Computed values

Crystal & Symmetry & Case & Method & Remark & Valence band maximum below the vacuum level [eV] \\
\hline
SbAsO4 & P21/m & (001) surface, ending in Sb over 2 O, from the bulk band edges & r2SCAN+rVV10 & - & 6.52 \\
Ba(NH3)(BH4)2 & Pnma & (101)-oriented surface, 2 H termination above a half layer of H and H, from the bulk band edges & hybrid DFT (HSE06) & - & 7.80 \\
CuGaTeSe & Cc & (11-1)-oriented surface, Cu termination above Se, from the bulk band edges & r2SCAN+rVV10 & - & 5.01 \\
NaPr2IrO6 & P21/c & (001) surface, ending in 1.5 O (out of 2 O) over NaIr, from the bulk band edges & hybrid DFT (HSE06) & 4f levels left out & 5.78 \\
CrCl2 & Pnnm & (010)-oriented surface, Cl termination above Cr, from the bulk band edges & r2SCAN+U & - & 6.23 \\
Ag2GaAlS4 & I-4 & (101) surface, ending in S over Al, from the bulk band edges & hybrid DFT (HSE06) & - & 6.80 \\
Mg2CdTeSe2 & Cmc2_1 & (110)-oriented surface, MgSe termination above CdTe, from the bulk band edges & hybrid DFT (HSE06) & - & 6.57 \\
C8H12CoN2O4S & Pmc2_1 & (100)-oriented surface, O termination above CoSO2, from the bulk band edges & hybrid DFT (HSE06) & - & 8.35 \\
SnSiS3 & P2_1/c & (010)-oriented surface, Sn termination above S and S, from the bulk band edges & r2SCAN+rVV10 & - & 5.07 \\
Mg2Si2AsP3 & C2 & (100)-oriented surface, a half layer of P termination above MgSi, from the bulk band edges & DFT (r2SCAN) & - & 5.82 \\
Ag2CdZn3Ga2S8 & P1 & (010) surface, ending in S over Ag, from the bulk band edges & hybrid DFT (HSE06) & - & 6.71 \\
LaCrSe3 & Pnma & (101)-oriented surface, Se termination above La, from the bulk band edges & hybrid DFT (HSE06) & - & 5.26 \\